Calculated properties

According to PBEsol, Bi_Zn in kesterite Cu2ZnSnS4 (1 of 4 replaced) has a substitution energy E_sub of 2.50 eV.

At the LDA+SOC level, IrZn2Ge(0001) surface (P63/mmc, no. 194) (film 4.1 angstroms in thickness) shows a surface energy of 1.47 J/m2.

At the HSE06 level, CoPdNi2(11-20) surface (P3m1, no. 156) (film 6.4 angstroms in thickness) (remark: doubtful: it includes the strain energy of another functional's geometry) shows a surface energy of 1.42 J/m2.

According to r²SCAN+SOC, Cd_Ga in LaRu2Ga2B (P4/mmm, no. 123) (1 of 8 replaced) has a density of states N(E) averaged over approximately E_F ± 0.4 eV of 0.353 states/eV per atom.